[G0W0@r²SCAN] NaScS₂ [R3̄m]: electron complexity factor (G0W0) = 4.3, electron effective mass m* from single-shot GW along the axis of smallest mass = 0.61 m_0, electron effective mass m* from one-shot GW along the axis of largest mass = 1.00 m_0, assured electron Fermi-surface complexity factor Nv*K* at the G₀W₀ level = 4.3, assured DOS mass md* for electrons from G₀W₀ = 1.86 m_0
[G0W0@r²SCAN] PtS2 [R-3m]: electron complexity factor (G0W0) = 7.6, electron effective mass m* from single-shot GW along the axis of smallest mass = 0.49 m_0, electron effective mass m* from one-shot GW along the axis of largest mass = 0.66 m_0, assured electron Fermi-surface complexity factor Nv*K* at the G₀W₀ level = 7, assured DOS mass md* for electrons from G₀W₀ = 1.65 m_0
[G0W0@r²SCAN] Li2TaNbO6 [R3]: electron complexity factor (G0W0) = 3.7, electron effective mass m* from single-shot GW along the axis of smallest mass = 1.15 m_0, electron effective mass m* from one-shot GW along the axis of largest mass = 2.23 m_0, assured electron Fermi-surface complexity factor Nv*K* at the G₀W₀ level = 2.2, assured DOS mass md* for electrons from G₀W₀ = 3.29 m_0
[G0W0@r²SCAN] ZnPdO₃ [R3̄]: electron complexity factor (G0W0) = 6, electron effective mass m* from single-shot GW along the axis of smallest mass = 1.10 m_0, electron effective mass m* from one-shot GW along the axis of largest mass = 1.87 m_0, assured electron Fermi-surface complexity factor Nv*K* at the G₀W₀ level = 6, assured DOS mass md* for electrons from G₀W₀ = 5.00 m_0
[G0W0@r²SCAN] Na6LiSc14As7S14 [R3]: electron complexity factor (G0W0) = 6.6, electron effective mass m* from single-shot GW along the axis of smallest mass = 0.37 m_0, electron effective mass m* from one-shot GW along the axis of largest mass = 2.69 m_0, assured electron Fermi-surface complexity factor Nv*K* at the G₀W₀ level = 6.6, assured DOS mass md* for electrons from G₀W₀ = 1.85 m_0
[G0W0@r²SCAN] K₂TaSbO₆ [Fm3̄m]: electron complexity factor (G0W0) = 2.9, electron effective mass m* from single-shot GW along the axis of smallest mass = 0.37 m_0, electron effective mass m* from one-shot GW along the axis of largest mass = 0.37 m_0, assured electron Fermi-surface complexity factor Nv*K* at the G₀W₀ level = 2.9, assured DOS mass md* for electrons from G₀W₀ = 0.77 m_0
[G0W0@r²SCAN] 2H-tungsten ditelluride: electron complexity factor (G0W0) = 6.9, electron effective mass m* from single-shot GW along the axis of smallest mass = 0.38 m_0, assured electron Fermi-surface complexity factor Nv*K* at the G₀W₀ level = 5.6, assured DOS mass md* for electrons from G₀W₀ = 1.67 m_0
[G0W0@r²SCAN] PdS2 [R-3m]: electron complexity factor (G0W0) = 10.1, electron effective mass m* from single-shot GW along the axis of smallest mass = 0.45 m_0, electron effective mass m* from one-shot GW along the axis of largest mass = 0.56 m_0, assured electron Fermi-surface complexity factor Nv*K* at the G₀W₀ level = 5.9, assured DOS mass md* for electrons from G₀W₀ = 1.18 m_0